First-principles data

- FrLuMo₂O₈ (P-3m1, No. 164): r2SCAN+U (remark: without LO-TO splitting) highest Γ-point phonon frequency 975 cm⁻¹
- TiTa5Ir2 (P-4m2): PBEsol+SOC phonon energy at 50% accumulation of the 77 K electrical resistivity 15 meV
- Ba₆SrZr(BO₃)₆ (R-3, No. 148), hole carriers: r2SCAN+SOC (remark: The holes are so heavy that they may hop rather than move in bands, which the calculation assumes) 900 K Seebeck coefficient when doped to 1e+18 carriers per cubic centimeter 827 uV/K, 900 K Seebeck coefficient when doped to 1e+19 carriers per cubic centimeter 629 uV/K, 900 K Seebeck coefficient when doped to 1e+20 carriers per cubic centimeter 430 uV/K, 900 K Seebeck coefficient when doped to 1e+21 carriers per cubic centimeter 231 uV/K
- CdSiAsP (I212121): DFT-r2SCAN average on-site force constant of Cd 92 N/m, average on-site force constant of Si 218 N/m, average on-site force constant of As 179 N/m, average on-site force constant of P 180 N/m